- B2 cesium bromide: GW (G0W0 from PBE) computed minimum direct band gap 6.771 eV; vs experimental value: band gap = 7.18 eV